Computed values

crystal, space group, system, method, remark, result
gas-phase oxidative-addition pathway from CuI + SiH2Cl2 to Cu(SiH2Cl)ClI, -, -, ωB97X-D3(BJ), "a species has a lower, rearranged form; a species is a high-lying triplet, not what would really form", net atomic charge of Cu in the product from Hirshfeld population analysis 0.30 e
OH-terminated α-Al2O3(0001) with a bridging-OH coverage of 15.3 per nm², -, "reaction O-H* + Ir(acac)3 → O-Ir(acac)2* + Hacac (first ligand exchange), 1.37 nm² surface cell", r2SCAN+rVV10, crowded by its periodic images, "transition-state interatomic distance of the H–O bond made in the reaction 1.00 angstrom; transition-state interatomic distance of the Ir–O bond made in the reaction 2.11 angstrom; d(O–H) at the TS (bond cleaved) 1.98 angstrom; TS bond length of the shorter of the two Ir–O bonds that are cleaved 2.00 angstrom; TS bond length of the longer of the two Ir–O bonds that are cleaved 4.09 angstrom; lower bound on ν‡ (imaginary mode, absolute value) 44 cm-1"
nitrogen adatom on the clean AlN (10-10) surface, -, 1.08/nm² coverage, r2SCAN+rVV10, -, deformation energy of the substrate 0.47 eV; adsorbate-surface interaction energy E_int at the adsorbed geometry -3.02 eV; Ec^nl contribution to E_ads -0.08 eV; change in zero-point energy upon adsorption 0.08 eV; highest-frequency harmonic mode of the adsorbate 914 cm-1
dissociation of adsorbed CH2NH into CH2N* and H* on Si-terminated NiSi2(111), -, -, rev-vdW-DF2, -, "r(N···H) of the scissile bond in the transition structure 1.55 angstrom; absolute value of the transition-state imaginary frequency, frozen slab 1207 cm-1; net QTAIM charge on the adsorbate in the transition state -1.70 e; ZPE correction to the forward barrier -0.17 eV"
gas-phase reaction Ti(MeCp)(NMe2)3 → Ti(MeCp)H(NMe2)2 + MeN=CH2, -, -, CCSD(T)//PBE0-D3(BJ), not checked against measurements, ΔH(298 K) of reaction 171.1 kJ/mol
"clean (010) face of orthorhombic NiSi (Pnma, shortest axis b)", -, "surface Si atom (bonded to 4 Ni and Si, and to O of the adsorbate; 0.1 Å above the adsorbate-free surface's top heavy atom) beside intact adsorbed SOCl2, adsorption density 0.89 nm⁻²", PBEsol ΔSCF on r2SCAN+rVV10 geometries, "its lab check passed, but had no case like this; the thin slab distorts; the surface is metastable, as it has a lower form; at best metastable, as a reacted form is lower", "EB(Si 2p3/2) (EF = 0, calibrated to one experimental line) 100.16 eV; Si 2p3/2 binding energy shift relative to the substrate peak 0.39 eV"
"aqueous conversion of [Y(H3SiO4)(H2O)7]²⁺ (dodecahedral, singlet, ligand bound by 1 O, protonated at O ×3) to [Y(H3SiO4)(H2O)6]²⁺ (capped trigonal prismatic, singlet, ligand bound by 1 O, protonated at O ×3)", -, "balanced by liquid water; ligand, in any protonation state: silicate", LC-ωPBE-D3(BJ)/SMD//B3LYP-D4 with no outer waters, not checked against measurements, ΔG° at 25 °C 1.4 kJ/mol
amorphous In-Ga-Zn oxide (In:Ga:Zn = 1:2:1), -, metal atom (of those within 4 Å) whose 1s level changes most at an O vacancy (charge +2), HSE06 on r2SCAN geometries, such values missed their lab check; a learned potential made the glass; some sites include a lasting rearrangement of the glass, largest absolute ⁷¹Ga NQCC (C_Q) across 7 sites where that atom is Ga 53.1 MHz; 1σ width of the distribution of ⁷¹Ga quadrupolar coupling magnitudes C_Q over 7 sites where that atom is gallium 15.8 MHz
"fluorinated anatase TiO2(101), with 10.3 F per nm²", -, "reaction Ti(CH3)* + 3 F* → Ti vacancy + TiF3(CH3)(g) at a top Ti atom (originally bonded to 4 O and 2 F), 1.16 nm² cell", ωB97M-V//r2SCAN+rVV10, not checked against measurements; a state may be metastable, energy to desorb the etch product 3.73 eV
a-In2O3, -, "O atom (neighbours In at 2.15 Å (which has 6 O), In at 2.15 Å (5 O), In at 2.22 Å (6 O), In at 2.60 Å (5 O)), defect-free, melt-quenched sample 1, broadened by 1 eV, energy scale aligned to the experimental peak of ZnO", r2SCAN with half a core hole, not checked against measurements; a learned potential made the glass, "σ_peak (O K-edge absorption, 1st of 3 peaks) 1.02 Mb; O K-edge XANES peak height (absolute cross section, 2nd of 3 peaks) 0.98 Mb; O K-edge XANES peak cross-section (peak 3 of 3) 0.94 Mb"
an isolated pair of neutral Ir and Au atoms, -, "lowest electronic state found, classical scattering by the repulsive part of the potential, by centre-of-mass energy", scalar-relativistic LDA, not checked against measurements, transport cross section at 100 eV 5.55 Å²; transport cross section at 300 eV 3.76 Å²; transport cross section at 1000 eV 2.27 Å²; transport cross section at 3000 eV 1.34 Å²
single Rh adatom on the bare Ti termination of TiN(111), -, -, RPBE, the same calculation in r2SCAN+rVV10 missed its lab check on barriers; the program warned about an electronic state; the slab's magnetism may be an artefact, hopping barrier along the easiest diffusion direction 0.200 eV
one Ga atom on free-standing monolayer graphene with a single-hexagon pore of six missing atoms, -, -, HSE06+rVV10 on r2SCAN+rVV10 geometries, the same calculation in r2SCAN+rVV10 missed its lab check, depth of the deepest binding site below the free-atom energy (positive if bound) 5.54 eV; energy of the lowest-energy site referenced to the adatom on the pristine sheet -4.54 eV
"amorphous Si3N4 film surface with NH2 and NH site densities of 4.3 and 4.3 nm⁻², respectively", -, "3-hexyne adsorbed, 1.16 nm² supercell", transition-state theory on r2SCAN+rVV10, not checked against measurements; one patch of a glass that a learned potential made; the slab has a lower form, Arrhenius parameter Ea of molecular desorption at 250 °C 0.64 eV; log10 of the attempt frequency for molecular desorption in s⁻¹ at 250 °C 16.9; log10(k_des/s⁻¹) for molecular desorption at 150 °C 9.3; log10(k_des/s⁻¹) for molecular desorption at 250 °C 10.7; log10(k_des/s⁻¹) for molecular desorption at 350 °C 11.7; log10(k_des/s⁻¹) for molecular desorption at 450 °C 12.4
amorphous In-Zn oxide (In:Zn = 2:1), -, "In atom (bonded to 6 O; 3.28 Å from the defect) at an O vacancy (charge 0; the missing O was bonded to 3 In; nearest metals In at 1.7 Å, In at 1.8 Å, In at 2.8 Å, In at 3.3 Å and In at 3.7 Å)", DFT-r2SCAN, "such values missed their lab check, which had only other elements; a learned potential made the glass", ¹¹⁵In C_Q -202 MHz; ηQ 0.13
a-HfO2 with a surface OH coverage of 6.7 per nm², -, "reaction [C2H5O]* + MoCl5 → Cl* + [C2H5O]MoCl4 at a full inhibitor layer of ethanol (bound by EtOH + OH* → C2H5O* + H2O; 5.9 per nm²), less one molecule per cell,, 1.19 nm² supercell", HSE06-D3(BJ)//r2SCAN+rVV10, not checked against measurements; one patch of a glass that a learned potential made; the separated products may be too high, "reaction energy to the fully separated products, referenced to the separated reactants -0.97 eV"
gas-phase reaction SnMe2(NMe2)2 → SnMe(NMe2)2 + Me, -, -, a collision-limit estimate on r2SCAN-D4//PBE0-D3(BJ), not checked against measurements, log10 of the upper limit to the high-pressure-limit rate constant (s⁻¹) at 200 °C -6.8; log10 of the upper limit to the high-pressure-limit rate constant (s⁻¹) at 300 °C -2.4; log10 of the upper limit to the high-pressure-limit rate constant (s⁻¹) at 400 °C 0.7
Σ5 (110)/(7-10)[001] asymmetric tilt grain boundary in bcc W, -, -, RPBE, not checked against measurements, W_sep 4.29 J m-2
Si-I, -, "O_i–S_Si pair, charge +1, spin 1/2, about C1 symmetry, nucleus: Si with 4 Si at 2.35 to 2.36 Å, 3.64 Å from the atom with the most spin", DD-PBE0 on HSE06 geometries, -, integrated spin magnetization in the atom's Voronoi volume 0.029 electrons
3C-SiC, F-43m, Ti on Si's site, DD-RSH-CAM, -, minimum Ti–C interatomic distance in charge state 0 1.99 angstrom; displacement of Ti from the lattice site in charge state 0 0.00 angstrom
the reaction (CH3)2NNH2* → N(CH3)2* + NH2* on Ir(111) precovered with 9.7 F per nm², -, 1.03 nm² cell, harmonic transition-state theory on rev-vdW-DF2, "this method missed its lab check on clean surfaces' barriers; the barrier may be too low, as DFT didn't follow the whole path", "log10 kf(200 °C) in s⁻¹ 5.7; log10 kf(300 °C) in s⁻¹ 7.1; log10 kf(400 °C) in s⁻¹ 8.1; log10 of the site-normalized backward rate constant in s⁻¹ at unit coverages, 300 °C 2.3"
neutral complex [Ti(NO2)(OH)3(H2O)] in water, -, "distorted octahedral, singlet, ligand bound by 2 O; ligand, in any protonation state: nitrite", B3LYP-D4/C-PCM with no outer waters, -, O–H bond length of the H with the most positive partial charge 0.971 angstrom; zero-point energy 190.6 kJ/mol; number of atoms coordinated to Ti 6
NbAl3, I4/mmm, "H trapped at a vacancy of Al, the lowest of the inequivalent Al sites, H next to 2 Nb and 2 Al", PBEsol on rescaled r2SCAN geometries, not checked against measurements, interstitial H–vacancy binding energy without zero-point correction (positive = attractive) 0.85 eV
the gas-phase reaction BeCl2 → BeCl + Cl, -, -, PBE0-D3(BJ), -, Be-Cl bond length to the leaving ligand in the reactant 1.797 angstrom; total Mayer-Wiberg bond order to the leaving ligand 0.52; relaxed force constant of the breaking bond 317 N/m; QTAIM charge of the leaving ligand in the reactant -0.85 e; electronic dissociation energy with fragments kept at their geometries in the reactant 535 kJ/mol
"Al2O3-covered, arsenic-terminated In0.5Ga0.5As(001)", -, O atom (bonded to 3 Al at 1.77 to 1.90 Å; 1.6 Å into the amorphous Al2O3 from the interface) in a stack, HSE06 ΔSCF, atoms' shifts narrowly missed their lab check; one small model of the interface; the alloy is an ordered stand-in, "O 1s core-electron binding energy shift (ΔCEBE), with the a-Al2O3 interior average set to zero -0.54 eV"
alpha-quartz SiO2, "P3221, no. 154", "Sc_Si, charge +1, spin 1, about C1 symmetry, nucleus: Si with 4 O at 1.61 to 1.66 Å, 1.66 Å from the atom with the most spin", DD-PBE0 on HSE06 geometries, "a lower, rearranged state exists", integrated spin magnetization in the atom's Voronoi volume 0.002 electrons
gas-phase reaction Mo(NEt2)5 → MoH(NEt2)4 + EtN=CHMe, -, -, PBE0-D3(BJ), not checked against measurements, ΔH(298 K) of reaction 76.6 kJ/mol; ΔS of reaction at T = 298 K and p = 1 bar 235 J/(mol K)
SiH2OH* on the Si-terminated hexagonal MoSi2(10-11) surface, -, -, rev-vdW-DF2, "the surface itself rearranges; some starts fell apart, so it may be short-lived", net Bader charge of the adsorbate -0.52 e; adsorption-induced work function change at a coverage of one adsorbate per 1.07 nm² -0.43 eV; harmonic ν_max of the adsorbate 3433 cm-1
"1.3×10²¹ cm⁻³ As-doped SiC (polytype 4H, P63mc, C-site dopant fraction 2.78%)", -, "periodic supercell, dopant charge state q = 0, h site next to 4 Si, undoped r2SCAN cell parameters, site point group 3m, SOC not included", DFT-r2SCAN, "the same calculation in HSE06 missed its lab check; another form is close in energy, and other methods may prefer it", Fermi energy EF above the valence-band maximum (VBM) 2.715 eV; optical effective mass of electrons m*_opt 0.446 m₀; bare free-carrier plasmon energy 2.04 eV
gaseous WSF2⁻, -, "doublet, anion of: difluorosulfidotungsten", PBE0-D3(BJ)//ωB97X-D3(BJ), -, quartet-state electronic energy with respect to the doublet state 0.16 eV
3C-GaP, -, "Ga_i, charge +1, atom: P with 5 Ga at 2.37 to 2.75 Å, 2.8 Å from the defect", r2SCAN ΔSCF, "such values missed their lab check, which had only other elements", ΔBE(P 2p) vs. defect-free bulk 0.38 eV; initial-state term of ΔEB(P 2p) (defective minus perfect crystal) 0.53 eV; final-state relaxation contribution to the P 2p BE shift from the perfect-lattice value -0.15 eV
the gas-phase dissociative electron attachment e⁻ + ZnCl2(NH3) → ZnCl2⁻ + NH3, -, -, PBE0-D3(BJ)//ωB97X-D3(BJ), not checked against measurements, 0 K thermochemical limit for the reaction -0.28 eV